Calculated properties

At the r2SCAN+rVV10//rev-vdW-DF2 level, CH* + O* → OH* + C* on the Rh(211) surface (remark: not checked against measurements; the slab's lower magnetic state isn't used) shows a reaction energy (each species adsorbed separately) of -0.38 eV.
According to ωB97M-V/SMD//B3LYP-D4, the third transition state in the aqueous cleavage of the Si-N bond of Si(OSiH3)2(NH2)-NHSiH3 (a cluster model of silicon oxynitride) by water (3 further explicit waters, in pure water, associative path; at this point: Si-N breaks) has a Si-N Wiberg bond order (bond to the leaving group) of 0.20, an intrinsic atomic orbital charge on the central Si of 1.84 e and an intrinsic atomic orbital charge on the leaving N of -0.96 e.
At the r2SCAN with semicore states level, an O atom (bonded to 1 In, 1 Ga and 2 Zn at 1.85 to 2.21 Å) in amorphous indium gallium zinc oxide with an atomic ratio of In:Ga:Zn = 2:2:1 (quenched sample no. 3, free of defects) (remark: such values missed their lab check; a learned potential made the glass) shows a quadrupole coupling C_Q of ¹⁷O of -2.06 MHz.
At the r2SCAN meta-GGA level, substitutional Y on the Zn site (Y_Zn) in rhombohedral ZnInGaO4 [R3m] shows a distance from the Y atom to its nearest neighbour, O (charge +1) of 2.12 Å and a displacement of the Y atom from the lattice site (charge +1) of 0.01 Å.